| compound | space group | theory | result |
|---|---|---|---|
| brannerite-type MgV2O6 | - | r2SCAN | valence-band hole effective mass at an angle of 10° to a 1.3 m_e; hole mass 10° off the ab-plane normal 2.8 m_e; mh* along b 3.1 m_e |
| trigonal BaSc(PO4)2 | P-3m1 | HSE06 | maximum absolute local magnetic moment on O (atomic-sphere integration) 0.19 μ_B |
| CsIn2MoF8 | P-1 | r2SCAN+U | net magnetization 0.00 μ_B/atom |
| tetragonal CrFeRh6 | P4/mmm | r2SCAN | volume-normalized absorption cross section of a small nanosphere in water (400–700 nm) 8.0 μm²/μm³; volume-normalized absorption cross section of a small nanosphere in water (700–1350 nm) 2.2 μm²/μm³ |